DFT results

Formula & Symmetry & Method & Result \\
\hline
CoTiSi & No. 62 & r²SCAN & field gradient Vzz (Ti) -2.10 ×10²¹ V/m²; field gradient's asymmetry (Ti) 0.43; quadrupole coupling size (Ti) 12.5 MHz; highest NQR line (Ti) 2.64 MHz; field gradient Vzz (Co) 2.62 ×10²¹ V/m²; field gradient's asymmetry (Co) 0.81 \\
V3Co3Ga2 & Pn-3m & r²SCAN & volume 12 Å³ per atom \\
Hf2WB6 & P6/mmm & r²SCAN & resistivity times mean free path along worst axis 9.85 ×10⁻¹⁶ Ω m²; spin polarisation of current -15 % \\
Sr2LaAl2O7 & I4/mmm & r²SCAN & states at the Fermi level 0.46 per eV per atom \\